With DFT (r2SCAN), we obtain for manganocolumbite (manganese(II) niobate) a magnetic moment of 0.00 μ_B/atom.